With GGA-PBEsol, we obtain for alpha-neodymium metaborate(010) (8.0 Å slab) an E$_{vac}$ − E$_{CBM}$ of 5.89 eV.
Calculations on Pt substituting for Zr in ZrSe3 in P21/m (12.5% Pt) with HSE yield a computed largest eigenvalue gap in the neighborhood of the Fermi level of 0.908 eV and a computed electronic gap between occupied and empty levels of 0.908 eV. When undoped ZrSe3 (ZrSe3 type, P21/m) is measured, the optical gap is 1.2 eV (optical absorption).
Calculations on a V$_{\mathrm{Mo}}^{0}$ center in tetragonal ordered W$_{0.5}$Mo$_{0.5}$Pt in P4/mmm, No. 123 (supercell size: 32 atoms, reference: pure elements) with MACE-MPA-0 (machine-learned potential) yield a ΔE$_{f}$ of 1.62 eV.
Calculations on a P$_{\mathrm{O}}$ center in double perovskite Ba$_{2}$ScSbO$_{6}$ (site fraction 1/24) with RS-DDH yield a net spin magnetization integrated over the cell of 1 μ_B and a maximum site-projected spin moment of 0.442 μ_B.